crystal	system	method	remark	result
amorphous Al2O3 between W(110) electrodes with 6.2 more O per nm²	mean line of the regular O atoms 3 to 5.5 Å from the metal in the amorphous Al2O3 in a stack	PBEsol on r²SCAN geometries	one small model of the interface; the stack has a lower, rebuilt form	standard deviation over atoms of the initial-state O 1s shift 0.33 eV
SiO₂/GaN(11̄00) interface	mean line of the regular O atoms inside the amorphous SiO2 in a stack	PBEsol on HSE06 geometries	one small model of the interface	standard deviation over atoms of the initial-state O 1s shift 0.16 eV
ZrO2/SiO2 on Si(001)	mean line of the regular O atoms inside the amorphous SiO2 on the channel's lower face in a stack	PBEsol on HSE06 geometries	one small model of the interface	standard deviation over atoms of the initial-state O 1s shift 0.31 eV
a-Al₂O₃/a-Si₃N₄ stack	mean line of the regular O atoms inside the amorphous Al2O3 in a stack	PBEsol on HSE06 geometries	one small model of the interface	standard deviation over atoms of the initial-state O 1s shift 0.34 eV
amorphous InGaZnO4 (cooled at 3 K/ps)	96 O atoms, defect-free, quenched sample 2	r²SCAN	not checked against measurements; a learned potential made the glass	standard deviation over atoms of the initial-state O 1s shift 0.36 eV; lowest initial-state O 1s binding-energy shift (relative to their mean) -0.70 eV; highest initial-state O 1s binding-energy shift (relative to their mean) 0.99 eV
β-phase Ga₂O₃(2̄01) with an amorphous SiO₂ overlayer	mean line of the regular O atoms inside the amorphous SiO2 in a stack	PBEsol on HSE06 geometries	one small model of the interface	standard deviation over atoms of the initial-state O 1s shift 0.19 eV
a-Al₂O₃/a-InGa₃Zn₂O₈ stack	mean line of the regular O atoms inside the amorphous InGa3Zn2O8 in a stack	PBEsol on HSE06 geometries	one small model of the interface	standard deviation over atoms of the initial-state O 1s shift 0.39 eV
SiO2 on 4H-SiC(11-20)	mean line of the regular O atoms inside the amorphous SiO2 in a stack	PBEsol on HSE06 geometries	one small model of the interface	standard deviation over atoms of the initial-state O 1s shift 0.13 eV